formula & symmetry & functional & remark & top zone-centre optical mode [cm-1] \\
\hline
HgCd$_{2}$SeTe$_{2}$ & P3m1 & PET-MAD-S 1.6 (machine-learned potential) & without LO-TO splitting & 171 \\
In$_{2}$SeS & P$\bar{3}$m1 & SevenNet-0+D3(BJ) (machine-learned potential) & without LO-TO splitting & 280 \\
Cu$_{3}$Co & Fm$\bar{3}$m & EAM (force field) & without LO-TO splitting & 238 \\
Ti$_{2}$HfN$_{3}$ & I4/mmm & PET-MAD-S 1.6 (machine-learned potential) & without LO-TO splitting & 577 \\
Ge$_{2}$BiSbTe$_{5}$ & Cm & PET-OMat-S (machine-learned potential) & without LO-TO splitting & 168 \\
In$_{2}$Bi$_{2}$As$_{3}$Br$_{3}$ & Cm & PET-OMAD-S+D3(BJ) (machine-learned potential) & without LO-TO splitting & 210 \\
SnRbCsF$_{6}$ & P3m1 & DFT (PBEsol) & without LO-TO splitting & 538 \\
Cd$_{5}$S$_{3}$Te$_{2}$ & I$\bar{4}$m2 & DFT (PBE) & without LO-TO splitting & 251 \\
PbSiGe2 & R3m & PET-MAD-S 1.6 (machine-learned potential) & without LO-TO splitting & 371 \\
InCuF$_{4}$ & C2/m & PBE+U+D3(BJ) & doubtful; without LO-TO splitting & 435 \\
Zn$_{2}$HgCd$_{2}$S$_{5}$ & R3m & Stillinger-Weber (force field) & without LO-TO splitting & 447 \\
GaInSe$_{3}$ & R3m & r²SCAN+rVV10 & without LO-TO splitting & 291 \\
Ru$_{2}$NbTa & P4/mmm & DFT (PBE) & without LO-TO splitting & 198 \\
ZnHgMg$_{2}$Se$_{4}$ & Cm & SevenNet-l3i5+D3(BJ) (machine-learned potential) & without LO-TO splitting & 288 \\
Al$_{5}$GaTi$_{6}$ & C2/m & DFT (PBEsol) & without LO-TO splitting & 340 \\
Ta$_{2}$CSe & Imm2 & DFT (PBEsol) & without LO-TO splitting & 539 \\
CdSnO3 & C2/m & MACE-MPA-0+D3(BJ) (machine-learned potential) & without LO-TO splitting & 641 \\
SrBaNF & R3m & SevenNet-l3i5 (machine-learned potential) & without LO-TO splitting & 390 \\
Al$_{5}$Cu$_{4}$Au & Cm & PET-OMat-S (machine-learned potential) & without LO-TO splitting & 354 \\
AgIrSi$_{2}$ & Pmn2$_{1}$ & PET-OMAD-S (machine-learned potential) & without LO-TO splitting & 391 \\
InSc$_{4}$N$_{5}$ & I4/mmm & DFT (PBEsol) & without LO-TO splitting & 630 \\
Ni$_{3}$Ge$_{2}$ & P$\bar{6}$m2 & PET-OMat-S (machine-learned potential) & without LO-TO splitting & 328 \\
NbTa$_{4}$C$_{5}$ & C2/m & DFT (PBE) & without LO-TO splitting & 645 \\
Cu$_{2}$Co & C2/m & EAM (force field) & without LO-TO splitting & 294 \\